Computed values

- HfSnS2Se2 in C2: PET-OMat-S (machine-learned potential) shear modulus (Hill average) 6.78 GPa, Young's modulus (Hill average) 16.28 GPa, Poisson's ratio (Hill average) 0.201, longitudinal speed of sound in a polycrystal 2.038 km/s, transverse speed of sound in a polycrystal 1.246 km/s, elastic Debye temperature 127.8 K
- Ga4Al2NAs5 in P3m1: GFN1-xTB (tight binding) shear modulus (Hill average) 25.00 GPa, Young's modulus (Hill average) 66.42 GPa, elastic constant C11 99.87 GPa, elastic constant C12 57.17 GPa, elastic constant C13 35.30 GPa, elastic constant C33 125.8 GPa